La2MoO12Te3 in Pnma
functional: r2SCAN
nearest-neighbour Mo–O distance: 1.74 Å
nearest-neighbour Te–O distance: 1.86 Å
nearest-neighbour La–O distance: 2.45 Å

N5Nb5O14Sr10 in C2/m
functional: r2SCAN
nearest-neighbour Nb–O distance: 1.95 Å
nearest-neighbour Nb–N distance: 2.00 Å
nearest-neighbour Sr–O distance: 2.45 Å

Pd4Sc11Zn9 in Cmmm
functional: r2SCAN
nearest-neighbour Pd–Zn distance: 2.69 Å
nearest-neighbour Sc–Pd distance: 2.70 Å
nearest-neighbour Sc–Zn distance: 2.86 Å

KTlH2Cl4 in I422
functional: r2SCAN
nearest-neighbour H–Cl distance: 1.56 Å
nearest-neighbour K–Cl distance: 3.29 Å
nearest-neighbour Tl–Cl distance: 3.29 Å

Pt6Ag5 in C2/m
functional: r2SCAN
first-neighbor distance r(Pt–Pt): 2.69 Å
first-neighbor distance r(Ag–Ag): 2.75 Å
nearest-neighbour Pt–Ag distance: 2.78 Å

CaGe4Mn4Y in P4/mmm
functional: r2SCAN
first-neighbor distance r(Ge–Ge): 2.48 Å
nearest-neighbour Mn–Ge distance: 2.51 Å
nearest-neighbour Y–Ge distance: 3.16 Å
nearest-neighbour Ca–Ge distance: 3.20 Å

BaPdAg in P-6m2
functional: r2SCAN
nearest-neighbour Pd–Ag distance: 2.70 Å
nearest-neighbour Ba–Pd distance: 3.48 Å

Cu2MgSrZn2 in P-3m1
functional: r2SCAN
nearest-neighbour Cu–Zn distance: 2.49 Å
nearest-neighbour Mg–Cu distance: 2.79 Å
nearest-neighbour Sr–Zn distance: 3.38 Å

AgBrSSr in R-3m
functional: r2SCAN+rVV10
nearest-neighbour Ag–S distance: 2.64 Å
nearest-neighbour Sr–S distance: 2.99 Å
nearest-neighbour Sr–Br distance: 3.01 Å

Ca2Rh5GaP2 in P4/mbm
functional: r2SCAN
nearest-neighbour Rh–P distance: 2.34 Å
nearest-neighbour Ca–P distance: 2.73 Å
nearest-neighbour Rh–Ga distance: 2.75 Å

Cu3Ga8Lu3 in Immm
functional: r2SCAN
nearest-neighbour Cu–Ga distance: 2.50 Å
nearest-neighbour Lu–Cu distance: 2.94 Å
nearest-neighbour Lu–Ga distance: 2.96 Å

B2NiO6Si in R-3
functional: r2SCAN+U
nearest-neighbour B–O distance: 1.38 Å
nearest-neighbour Si–O distance: 1.79 Å
nearest-neighbour Ni–O distance: 2.10 Å

Br6CaErRb in P-31c
functional: r2SCAN+rVV10
nearest-neighbour Er–Br distance: 2.77 Å
nearest-neighbour Ca–Br distance: 2.88 Å
nearest-neighbour Rb–Br distance: 3.37 Å

BaSn in Cmcm
functional: r2SCAN
first-neighbor distance r(Sn–Sn): 2.98 Å
nearest-neighbour Ba–Sn distance: 3.66 Å

AuMnNi in Cmcm
functional: r2SCAN
nearest-neighbour Mn–Ni distance: 2.54 Å
nearest-neighbour Ni–Au distance: 2.64 Å

RbK3Na2Br6 in C2/m
functional: r2SCAN+rVV10
nearest-neighbour Na–Br distance: 3.00 Å
nearest-neighbour K–Br distance: 3.14 Å
nearest-neighbour Rb–Br distance: 3.28 Å

BiRhSr3 in C2/m
functional: r2SCAN+rVV10
first-neighbor distance r(Rh–Rh): 2.49 Å
nearest-neighbour Sr–Rh distance: 2.87 Å
nearest-neighbour Sr–Bi distance: 3.34 Å

Ac4AuLiO8 in Cmmm
functional: r2SCAN
nearest-neighbour Au–O distance: 2.03 Å
nearest-neighbour Li–O distance: 2.14 Å
nearest-neighbour Ac–O distance: 2.47 Å

CuLi2NbS4 in Pmn2_1
functional: r2SCAN
nearest-neighbour Nb–S distance: 2.28 Å
nearest-neighbour Cu–S distance: 2.29 Å
nearest-neighbour Li–S distance: 2.44 Å

AlPd6Y12 in Im-3
functional: r2SCAN
nearest-neighbour Y–Pd distance: 2.70 Å
nearest-neighbour Y–Al distance: 3.47 Å

Ag6HfSc in Pmm2
functional: r2SCAN
first-neighbor distance r(Ag–Ag): 2.87 Å
nearest-neighbour Hf–Ag distance: 2.89 Å
nearest-neighbour Sc–Ag distance: 2.89 Å

Nd2OSeF2 in P63/m
functional: r2SCAN
nearest-neighbour Nd–O distance: 2.35 Å
nearest-neighbour Nd–F distance: 2.44 Å
nearest-neighbour Nd–Se distance: 3.12 Å

Zr2Zn3 in Cmcm
functional: r2SCAN
first-neighbor distance r(Zn–Zn): 2.44 Å
nearest-neighbour Zr–Zn distance: 2.88 Å

AlIrMnNi in F-43m
functional: r2SCAN
nearest-neighbour Mn–Ir distance: 2.57 Å
nearest-neighbour Mn–Ni distance: 2.57 Å
nearest-neighbour Ni–Al distance: 2.57 Å